orthorhombic La-Au-In compound LaAu2In4 [No. 62] was studied in DFT-r2SCAN, where its average Bader volume of La equals 23.5 Å^3, its average Bader volume of Au equals 26.3 Å^3 and its average Bader volume of In equals 22.0 Å^3.
Within DFT-r2SCAN, cubic sodium cerium iridium hydride NaCeIrH6 [No. 216] is found to have an average Bader volume of Na of 8.9 Å^3, an average Bader volume of Ce of 20.9 Å^3, an average Bader volume of Ir of 19.3 Å^3 and an average Bader volume of H of 8.2 Å^3.
orthorhombic La-Y-Bi compound LaY2Bi3 [No. 71] was studied in r²SCAN+rVV10, where its average Bader volume of La equals 24.1 Å^3, its average Bader volume of Y equals 18.0 Å^3 and its average Bader volume of Bi equals 45.8 Å^3.
VB2O4 [C2/c] was studied in r²SCAN+U, where its average Bader volume of V equals 9.6 Å^3, its average Bader volume of B equals 1.2 Å^3 and its average Bader volume of O equals 11.1 Å^3.
Within r²SCAN+rVV10, monoclinic C13H18O6 [No. 5] is found to have an average Bader volume of C of 8.2 Å^3, an average Bader volume of H of 6.3 Å^3 and an average Bader volume of O of 15.3 Å^3.
monoclinic yttrium scandium arsenide Y3ScAs4 [No. 13] was studied in DFT-r2SCAN, where its average Bader volume of Y equals 15.4 Å^3, its average Bader volume of Sc equals 11.7 Å^3 and its average Bader volume of As equals 32.9 Å^3.
monoclinic lanthanum copper zirconium oxide La2CuZrO6 [No. 11] was studied in r²SCAN+U, where its average Bader volume of La equals 17.9 Å^3, its average Bader volume of Cu equals 9.1 Å^3, its average Bader volume of Zr equals 9.9 Å^3 and its average Bader volume of O equals 13.0 Å^3.
Within DFT-r2SCAN, tetragonal Mg-Ti-Ni compound MgTi2Ni3 [No. 123] is found to have an average Bader volume of Mg of 6.1 Å^3, an average Bader volume of Ti of 9.8 Å^3 and an average Bader volume of Ni of 19.1 Å^3.
rhombohedral Ti6CBi [No. 166] was studied in DFT-r2SCAN, where its average Bader volume of Ti equals 15.0 Å^3, its average Bader volume of C equals 14.6 Å^3 and its average Bader volume of Bi equals 29.8 Å^3.
Within DFT-r2SCAN, ZrOSe [P213] is found to have an average Bader volume of Zr of 11.7 Å^3, an average Bader volume of O of 12.3 Å^3 and an average Bader volume of Se of 26.0 Å^3.
Within r²SCAN+rVV10, triclinic C20H30Cl2O2P2Pt [No. 2] is found to have an average Bader volume of Pt of 25.1 Å^3, an average Bader volume of H of 6.3 Å^3, an average Bader volume of C of 10.4 Å^3, an average Bader volume of P of 9.2 Å^3, an average Bader volume of O of 17.0 Å^3 and an average Bader volume of Cl of 30.1 Å^3.
Within DFT-r2SCAN, orthorhombic CmCoH4 [No. 63] is found to have an average Bader volume of Cm of 17.9 Å^3, an average Bader volume of Co of 11.5 Å^3 and an average Bader volume of H of 5.7 Å^3.